DFT results

1. amorphous-phase InGaZnO4, Zn atom (bonded to 5 O at 1.93 to 2.38 Å), defect-free, melt-quenched sample 7: r2SCAN with semicore states (remark: such values missed their lab check; a learned potential made the glass) quadrupole coupling C_Q of ⁶⁷Zn 22.1 MHz